Simulation summary

At the r2SCAN level, ordered Ta0.5Nb0.5As0.5P0.5 [Imm2, no. 44] shows a density of states within about 0.4 eV of the Fermi level of 0.210 states/eV per atom.

According to PBE, Co2Ni2SiGe3 [Pm] (1 + 1 superlattice) has a density of states within about 0.4 eV of the Fermi level of 0.417 states/eV per atom.

According to MS2, MnFe2Co [Pmmm, no. 47] has a density of states within about 0.4 eV of the Fermi level of 0.595 states/eV per atom, a spin polarisation near the Fermi level of 57.92 % and a largest spin moment on one atom of 3.033 μB.

According to WC, Nb3Sb [Pm-3n] has a density of states within about 0.4 eV of the Fermi level of 0.608 states/eV per atom.

At the r2SCAN level, Mn2Pt3Ni3 [Pmmm, no. 47] shows a density of states within about 0.4 eV of the Fermi level of 0.630 states/eV per atom, a spin polarisation near the Fermi level of -7.26 % and a largest spin moment on one atom of 3.787 μB.

According to PBEsol, NbPbSi2C2Sn2 [Pm, no. 6] (2 + 2 superlattice) has a density of states within about 0.4 eV of the Fermi level of 0.340 states/eV per atom.

At the PW91 level, LaGe2 [P6/mmm, no. 191] shows a density of states within about 0.4 eV of the Fermi level of 0.561 states/eV per atom.

At the r2SCAN level, RuCoZnSi [F-43m, no. 216] shows a density of states within about 0.4 eV of the Fermi level of 0.373 states/eV per atom.